- Sc₄CuC₂Bi in P-6m2: r²SCAN ε″ (interband, 3 eV) 13, ε″ (interband, 5 eV) 6.2
- AlNb₃C in Cmcm: r²SCAN ε″ (interband, 0.5 eV) 47, ε″ (interband, 0.75 eV) 38, ε″ (interband, 1 eV) 32, ε″ (interband, 1.25 eV) 28, ε″ (interband, 1.5 eV) 29, ε″ (interband, 2 eV) 22